First-principles data

| Compound | Space group | Functional | Formation energy [eV per atom] |
|---|---|---|---|
| NaLaSnTe3 | Imm2 | r2SCAN+rVV10 | -1.2 |
| hexagonal Cr₉C₇N₂ | P6̄m2 | r2SCAN meta-GGA | -0.1 |
| trigonal AlSi₂As | P3m1 | r2SCAN meta-GGA | -0.3 |
| monoclinic Tl₅SrTiVS₈ | P2₁ | r2SCAN+rVV10 | -1.0 |
| Hg4As3P5 | P1 | r2SCAN+rVV10 | 0.0 |
| trigonal SnBi₂Sb₂ | P3̄m1 | r2SCAN meta-GGA | 0.0 |
| monoclinic KBaTiNbO₆ | Pm | r2SCAN meta-GGA | -3.1 |
| CaPb3TeS3 | Pm-3m | r2SCAN meta-GGA | -1.0 |
| orthorhombic BaSr₂PbTe₄ | Cmmm | r2SCAN meta-GGA | -1.7 |
| rhombohedral CaBi₃O₆ | R3̄ | r2SCAN meta-GGA | -1.6 |
| tetragonal RbBa₄Zr₄N₈F | P4/nmm | r2SCAN meta-GGA | -1.6 |
| tetragonal V₂ReMn | P4/mmm | r2SCAN meta-GGA | -0.3 |
| orthorhombic Ba₃Al₂Sb₄ | Pnnm | r2SCAN meta-GGA | -0.9 |
| orthorhombic Pt₃Si₄ | Pnma | r2SCAN meta-GGA | -0.5 |
| monoclinic Cs₂RbGaOS₂ | P2₁/c | r2SCAN meta-GGA | -1.5 |
| hexagonal ScNiIn | P6̄2m | DFT-LDA | -0.6 |